DFT results

formula & space group & case & functional & remark & result & experiment \\
\hline
LaAgCuZn$_{3}$ & #38 & - & DFT (PBEsol) & - & calculated band gap 0.0 eV & - \\
Si$_{5}$C$_{3}$Ge$_{2}$ & #119 & - & r2SCAN meta-GGA & - & lowest optical phonon at the zone centre (negative if imaginary) 87.17 cm⁻¹ & - \\
Mg$_{2}$Ge$_{4}$Te$_{2}$SSe$_{3}$ & #8 & - & TM & - & mean electron mass 0.27 m_e & - \\
BiInSb$_{2}$Te$_{6}$ & #8 & - & rVV10 & - & shear modulus (Hill average) 14.78 GPa; Young's modulus (Hill average) 38.68 GPa; Poisson's ratio (Hill average) 0.309 & - \\
Cs3RbTl2In2Te4 & Pm & - & r2SCAN meta-GGA & - & volume 45 Å³/atom & - \\
Li2PbGeCl6 & R3 & - & r2SCAN+rVV10 & - & mean electron mass 1.37 m_e & - \\
Mg$_{2}$SiO$_{4}$ (dimagnesium silicate) & #164 & (0001) plane strained biaxially by +1% & r2SCAN+D3(BJ)-ATM & - & lowest optical phonon at the zone centre (negative if imaginary) 156.9 cm⁻¹; mean electronic relative permittivity 2.705; long-wavelength refractive index (mean over directions) 1.645; birefringence (extraordinary less ordinary index) 0.021 & unstrained Mg2SiO4 (forsterite, Pnma): size of the birefringence = 0.035 (at 589 nm); unstrained Mg2SiO4 (olivine): refractive index = 1.651 (at 589 nm, mean index) \\
SnSTe & #12 & (100) plane strained biaxially by +1.6% & rev-vdW-DF2 & without LO-TO splitting & top optical phonon 251 cm-1 & - \\